First-principles data

amorphous InGaZnO4 generated with a cooling rate of 3 K/ps, Ga atom (neighbours O at 1.90, 1.91, 1.95 and 2.04 Å; H at 1.58 Å; nearest metal Ga at 2.81 Å; 1.58 Å from the defect) at interstitial H (charge -1; as H on metal; nearest metals Ga at 1.6 Å, Zn at 2.0 Å, Zn at 2.4 Å, Ga at 3.1 Å and Zn at 3.1 Å) / HSE06 ΔSCF on r²SCAN geometries (remark: not checked against measurements; a learned potential made the glass; usually not the lowest form at this charge; without the cell's charged background, about 0.2 eV higher per unit of positive charge) / core-level Ga 2p binding-energy shift (relative to its element's mean in the defect-free film) -0.38 eV
In-Ga-Zn oxide (amorphous, 2:2:1 metal atomic ratio), Ga atom (with a share of the trapped electrons; neighbours O at 1.92, 1.95 and 2.05 Å; nearest metal In at 2.72 Å; 3.22 Å from the defect) at interstitial H (charge -1; as a hydroxyl; nearest metals Zn at 2.6 Å, In at 2.7 Å, In at 2.8 Å, In at 3.0 Å and Ga at 3.2 Å) / r²SCAN ΔSCF (remark: not checked against measurements; a learned potential made the glass; metals trap two of the electrons, and in HSE06 such forms are almost never as stable as charge +1; includes a lasting rearrangement of the glass; without the cell's charged background, about 0.2 eV higher per unit of positive charge) / core-level Ga 2p binding-energy shift (relative to its element's mean in the defect-free film) -0.57 eV
am-Ga2O3, Ga atom (with a share of the trapped electrons; neighbours O at 1.89, 1.92 and 2.08 Å; nearest metal Ga at 2.54 Å; 1.28 Å from the defect) at an O vacancy holding one H (charge -1; as H on metal; the missing O was bonded to 3 Ga; nearest metals Ga at 1.3 Å, Ga at 1.6 Å, Ga at 2.6 Å, Ga at 3.5 Å and Ga at 3.5 Å) / HSE06 ΔSCF on r²SCAN geometries (remark: not checked against measurements; a learned potential made the glass; metals trap two of the electrons, and in HSE06 such forms are almost never as stable as charge +1; without the cell's charged background, about 0.2 eV higher per unit of positive charge) / core-level Ga 2p binding-energy shift (relative to its element's mean in the defect-free film) -0.42 eV
amorphous In-Ga-Zn oxide (In:Ga:Zn = 1:3:2), Ga atom (with a share of the trapped electrons; neighbours O at 1.94, 1.97 and 1.98 Å; nearest metal Zn at 2.46 Å; 1.47 Å from the defect) at an O vacancy (charge 0; the missing O was bonded to 1 In, 1 Ga and 2 Zn; nearest metals Ga at 1.5 Å, Zn at 1.5 Å, Zn at 2.3 Å, In at 2.7 Å and Ga at 3.4 Å) / LAK ΔSCF on r²SCAN geometries (remark: not checked against measurements; a learned potential made the glass) / core-level Ga 2p binding-energy shift (relative to its element's mean in the defect-free film) -0.10 eV
amorphous In-Ga mixed oxide with a molar In-to-Ga ratio of 3:1, Ga atom (with a share of the trapped electrons; neighbours O at 1.83, 1.91 and 1.93 Å; nearest metal In at 2.75 Å; 2.83 Å from the defect) at interstitial H (charge -1; as a hydroxyl; nearest metals In at 2.6 Å, Ga at 2.8 Å, Ga at 2.8 Å, In at 2.9 Å and Ga at 3.0 Å) / HSE06 ΔSCF on r²SCAN geometries (remark: not checked against measurements; a learned potential made the glass; it may ionize in a larger cell; metals trap two of the electrons, and in HSE06 such forms are almost never as stable as charge +1; without the cell's charged background, about 0.2 eV higher per unit of positive charge) / core-level Ga 2p binding-energy shift (relative to its element's mean in the defect-free film) -0.73 eV